Computed values

- Ti-doped m-Hf0.5Zr0.5O2 (P21/c), 6.25 cat% Ti, +1% biaxial strain relative to the polar phase's (111) plane, lowest-energy orientation for this phase, one Hf15Zr15Ti2O64 SQS cell: r²SCAN+rVV10 effective number of nearest neighbors of Ti 6.1, average bond length of Ti 2.021 Å, effective number of nearest neighbors of Hf 6.7, average bond length of Hf 2.120 Å, effective number of nearest neighbors of Zr 6.7, average bond length of Zr 2.130 Å
- the third intermediate in the aqueous cleavage of the Si-N bond of SiF3-NHSiH3 (a cluster model of silicon nitride) by HF2⁻, 3 further explicit waters, etchant at 1 mol/L, associative path; at this point: adduct: ωB97M-V/SMD//B3LYP-D4 Si–N(leaving group) Wiberg bond index 0.44, intrinsic atomic orbital (IAO) charge on the Si center 1.98 e, IAO atomic charge on the departing N atom -0.95 e, Wiberg bond order of the new Si–O bond 0.45
- Σ3 (111)[1-10] symmetric tilt grain boundary in fcc Au: RPBE (remark: not checked against measurements) work of separation into two free surfaces 1.05 J m⁻²
- CuAu-ordered GaAlAs2 (P-4m2), B on Al's site, an ordered alloy: DD-RSH-CAM nearest-neighbour distance dNN of B (neighbour: As), charge 0 2.16 Å, displacement of B from the lattice site in charge state 0 0.01 Å
- a-In–Ga–Zn–O with cation ratio In:Ga:Zn = 2:1:2, O atom (bonded to 2 In, 1 Ga and 1 Zn; to 1 In, 1 Ga and 2 Zn without the defect; 3.28 Å from the defect) at interstitial H (charge -1; as a hydroxyl; nearest metals Ga at 2.4 Å, Zn at 2.4 Å, Zn at 2.6 Å, Zn at 2.7 Å and Zn at 2.9 Å): HSE06 on r²SCAN geometries (remark: such values missed their lab check; a learned potential made the glass; metals trap two of the electrons, and in HSE06 such forms are almost never as stable as charge +1; includes a lasting rearrangement of the glass) ¹⁷O quadrupolar coupling constant C_Q 3.57 MHz
- Co (Fm-3m), substitutional copper: PBEsol (remark: the same calculation in RPBE missed its lab check) Ω_rel 0.7 Å^3, strain derivative of the formation energy under tensile biaxial strain in the (111) plane -16 meV/%, ∂E_form/∂ε for [100] uniaxial loading with free lateral relaxation, tensile strain positive -3 meV/%
- hydroxylated α-Al2O3(0001), with 15.3 bridging OH per nm², reaction O-H* + AlMe2(OiPr) → O-AlMe2* + iPrOH (first ligand exchange), 1.37 nm² cell: rev-vdW-DF2//r²SCAN+rVV10 (remark: not checked against measurements) reactant adsorption energy (negative if bound) -2.04 eV, reaction energy with reactants and products at infinite separation -0.54 eV, reaction energy from separated reactants to separated products at the most favorable site found -0.96 eV, ΔE_rxn from separated reactants to products still adsorbed on the surface -1.83 eV, energy of desorption of the volatile reaction product 1.28 eV
- 0.25 ML O(hcp)/Ru(0001)-(2×2), surface Ru atom (bonded to 9 Ru, and to S of the adsorbate; 1.2 Å below the adsorbate-free surface's top heavy atom) beside intact adsorbed PhSH, surface coverage 0.99 nm⁻²: r²SCAN on r²SCAN+rVV10 geometries (remark: at best metastable, as a reacted form is lower) Ru Bader charge (ground state) 0.04 e, Ru Bader charge (core-hole state, incl. hole charge) -0.26 e